Computed values

At the r²SCAN level, La2CuRhO6 (P21/c) shows a Cu–O nearest-neighbor distance of 2.01 Å, a Rh–O nearest-neighbor distance of 2.02 Å and a La–O nearest-neighbor distance of 2.39 Å.
According to r²SCAN, IrPd2Bi4 (C2/m) has a Fermi-level DOS including spin-orbit effects of 0.42 per eV per atom.
At the r²SCAN level, Al4PtRuY2 (Amm2) shows an occupation n_3p per Al atom of 2.2 and a barycentre of the filled part of the Al 3p band referenced to the Fermi energy of -2.94 eV.
At the r²SCAN level, Sr3OS2 (P-3m1) shows a formation energy per atom of -2.53 eV/atom.
At the r2SCAN+rVV10 level, ScAuCaTe3 (Cmcm) shows a hole effective mass along [100] of 0.16 m0, a hole effective mass along [001] of 0.73 m0 and a b-axis hole effective mass of 3.3 m0.
According to r2SCAN+U, Ni3P2O8 (Cmce) has a formation energy per atom of -1.97 eV/atom.
At the r²SCAN level, CaLa2In2 (P4/mbm) shows a magnitude of e²qQ/h at the La site of 53.4 MHz, a La NQR frequency ν_NQR (highest line) of 11.3 MHz, an electric field gradient Vzz at In of -5.28 ×10²¹ V/m², an In-site field-gradient asymmetry parameter of 0.06, a magnitude of e²qQ/h at the In site of 98.6 MHz and an In NQR frequency ν_NQR (highest line) of 16.4 MHz.
At the HSE level, Cr2P3 (C2/m) shows a calculated Eg of 0.00 eV.
According to r²SCAN, ZnMg2La (Cmcm) has a 450 nm reflectance of 73 %, a 550 nm reflectance of 72 %, a 633 nm reflectance of 69 % and a 650 nm reflectance of 68 %.
At the r²SCAN level, Pd8CaBaB2 (P6/mmm) shows an unscreened Drude plasma frequency ħω_p of 3.36 eV, a minimum principal-axis bare plasma energy ħω_p,min of 3.03 eV, a lowest volume plasmon energy Ep of 8.39 eV, a solar absorptance of an opaque sample of 44 %, a luminous transmittance of a 10 nm thick film of 26 % and a hyperbolic window width of 0.00 eV.
At the r2SCAN+rVV10 level, NpPb2K3Se6 (C2/m) shows an occupation n_5f per Np atom of 3.9, a barycentre of the filled part of the Np 5f band referenced to the Fermi energy of -0.85 eV, an occupation n_4p per Se atom of 4.7 and a barycentre of the filled part of the Se 4p band referenced to the Fermi energy of -1.71 eV.
According to r²SCAN, NpCrBa2S6 (C2/m) has an effective mass of electrons normal to the (100) plane of 0.60 m0, an effective mass of electrons along the crystallographic c axis of 2.8 m0 and an electron effective mass along b of 2.9 m0.